Simulation summary

EV93 run on tetragonal AlCo5Cu [I4mm], -0.8% biaxial strain in the (001) plane finished: electronic DOS in a window of about ±0.2 eV centered on the Fermi energy = 1.030 states/eV per atom, spin polarisation of the electronic states near the Fermi level = -66.03 %, largest atomic spin magnetic moment = 1.724 μ_B
HSE03 run on rock-salt InTe, +1% uniaxial strain along [110] finished: electronic DOS in a window of about ±0.2 eV centered on the Fermi energy = 0.457 states/eV per atom, average Fermi velocity = 10.04 10⁵ m/s